TlH2F3 (C2/c); r²SCAN; nearest neighbours (H–F) 1.01 Å; nearest neighbours (Tl–F) 2.73 Å
Cu2ZrTeS2 (C2/m); r²SCAN; nearest neighbours (Cu–S) 2.31 Å; nearest neighbours (Zr–S) 2.42 Å; nearest neighbours (Cu–Te) 2.56 Å
potassium zinc iron fluoride KZnFeF6 (Imma); r2SCAN+U; nearest neighbours (Fe–F) 1.92 Å; nearest neighbours (Zn–F) 1.95 Å; nearest neighbours (K–F) 2.68 Å
barium copper rhodium oxide Ba2CuRhO6 (C2/m); r²SCAN; nearest neighbours (Rh–O) 1.94 Å; nearest neighbours (Cu–O) 1.98 Å; nearest neighbours (Ba–O) 2.73 Å
InSnIBr4 (C2/m); r2SCAN+rVV10; nearest neighbours (In–Br) 2.51 Å; nearest neighbours (Sn–I) 2.95 Å
lead cerium bromide PbCe2Br8 (C2/m); r2SCAN+rVV10; nearest neighbours (Ce–Br) 2.92 Å; nearest neighbours (Pb–Br) 2.99 Å
Mn2Pd3Au3 intermetallic (Immm); r²SCAN; nearest neighbours (Mn–Au) 2.71 Å; nearest neighbours (Mn–Pd) 2.73 Å; nearest neighbours (Pd–Au) 2.76 Å; nearest neighbours (Pd–Pd) 2.79 Å
La8Si3Sb3 (C2); r2SCAN+rVV10; nearest neighbours (La–Si) 3.05 Å; nearest neighbours (La–Sb) 3.19 Å